Simulation summary

HfO2 (Pca21), Sc on Hf's site, charge +1, spin 1, about C1 symmetry, nucleus: O with 1 Sc at 2.15 Å and 2 Hf at 2.23 to 2.25 Å, with the most spin, mean of 2 alike by HSE06 (remark: a lower, rearranged state exists; the electron may be partly the host's own) => ¹⁷O principal hyperfine coupling constant (smallest in magnitude) 36.2 MHz, ¹⁷O A-tensor eigenvalue of intermediate magnitude 37.7 MHz, principal component of A(¹⁷O) with the largest absolute value -145 MHz, core-polarization contribution to the ¹⁷O isotropic hyperfine coupling constant 52.2 MHz
monoclinic ZrO2, Ni substituting for Zr (Ni_Zr), charge -1, spin 1/2, about C1 symmetry, nucleus: O with 3 Zr at 2.13 to 2.39 Å and 1 Ni at 2.19 Å, 2.19 Å from the atom with the most spin by HSE06 => ¹⁷O principal hyperfine coupling constant (smallest in magnitude) -4.29 MHz, ¹⁷O A-tensor eigenvalue of intermediate magnitude -8.68 MHz, principal component of A(¹⁷O) with the largest absolute value -9.17 MHz, core-polarization contribution to the ¹⁷O isotropic hyperfine coupling constant -2.13 MHz
corundum (Al2O3), Y–Zr complex (Y_Al–Zr_Al), charge 0, spin 1/2, about C3 symmetry, nucleus: O with 4 Al at 1.86 to 1.99 Å, 3.39 Å from the atom with the most spin, mean of 3 alike by HSE06 => ¹⁷O principal hyperfine coupling constant (smallest in magnitude) -1.93 MHz, ¹⁷O A-tensor eigenvalue of intermediate magnitude -1.98 MHz, principal component of A(¹⁷O) with the largest absolute value -3.54 MHz, core-polarization contribution to the ¹⁷O isotropic hyperfine coupling constant 0.20 MHz
beta-Ga2O3 (C2/m), vacancy of Ga, charge +1, spin 1, on the Ga site with 4 O at a mean 1.84 Å, about C1 symmetry, nucleus: O with 1 O at 1.31 Å and 1 Ga at 2.17 Å, 6.62 Å from the atom with the most spin by HSE06 (remark: a lower, rearranged state exists; the state is in doubt) => ¹⁷O principal hyperfine coupling constant (smallest in magnitude) 23.0 MHz, ¹⁷O A-tensor eigenvalue of intermediate magnitude 25.2 MHz, principal component of A(¹⁷O) with the largest absolute value -126 MHz, core-polarization contribution to the ¹⁷O isotropic hyperfine coupling constant 41.8 MHz
HfZrO4 (Pc), Ta on Hf's site next to a vacancy of O, polar orthorhombic phase, Hf and Zr in alternate (001) planes, charge 0, spin 1/2, on the O site with 2 Hf and 2 Zr at a mean 2.19 Å, about C1 symmetry, nucleus: O with 2 Zr at 2.02 to 2.18 Å and 1 Hf at 2.08 Å, 3.5 Å from the atom with the most spin by HSE06 => ¹⁷O principal hyperfine coupling constant (smallest in magnitude) -9.36 MHz, ¹⁷O A-tensor eigenvalue of intermediate magnitude -9.46 MHz, principal component of A(¹⁷O) with the largest absolute value -17.1 MHz, core-polarization contribution to the ¹⁷O isotropic hyperfine coupling constant 1.79 MHz
MgO, Cr substituting for Mg (Cr_Mg), charge +2, spin 1, about C2h symmetry, nucleus: O with 6 Mg at 2.09 to 2.12 Å, 3.62 Å from the atom with the most spin, mean of 4 alike by HSE06 => ¹⁷O principal hyperfine coupling constant (smallest in magnitude) 0.08 MHz, ¹⁷O A-tensor eigenvalue of intermediate magnitude -0.12 MHz, principal component of A(¹⁷O) with the largest absolute value -0.64 MHz, core-polarization contribution to the ¹⁷O isotropic hyperfine coupling constant -0.04 MHz
cubic Y2O3, Ni substituting for Y (Ni_Y), charge -2, spin 1/2, on the Y site with 6 O at a mean 2.28 Å, about C1 symmetry, nucleus: O with 1 Ni at 2.06 Å and 3 Y at 2.22 to 2.29 Å, 2.06 Å from the atom with the most spin by HSE06 => ¹⁷O principal hyperfine coupling constant (smallest in magnitude) -18.8 MHz, ¹⁷O A-tensor eigenvalue of intermediate magnitude -19.1 MHz, principal component of A(¹⁷O) with the largest absolute value -31.7 MHz, core-polarization contribution to the ¹⁷O isotropic hyperfine coupling constant 2.27 MHz